* monoclinic MgCdS2(010) slab (Cm, #8), slab thickness = 8.1 Å: HSE06 electron affinity 3.44 eV